DFT results

SCAN run on Au₂HgSiSe₄ in I4̄2m, #121 (remark: doubtful: it includes the strain energy of another functional's geometry) finished: formation energy = -0.13 eV per atom